DFT results

r²SCAN+rVV10 predicts that Ba7In3O2 (space group Cmmm) has a modulus of rigidity of 19 GPa and a Young's modulus of 48 GPa.
DFT-r2SCAN predicts that NdGeSi (space group Imma) has a modulus of rigidity of 24 GPa and a Young's modulus of 66 GPa.